(11-20)-oriented C3 Mo2 W1 surface [P-6m2, #187], slab thickness = 4.3 Å / DFT (LDA) / density of states N(E) averaged over approximately E$_{F}$ ± 0.2 eV: 0.706 states/eV per atom
CaBe2Ge2 [P4/nmm], (100) surface, 10.1 Å film / DFT-PBE / workfunction: 4.07 eV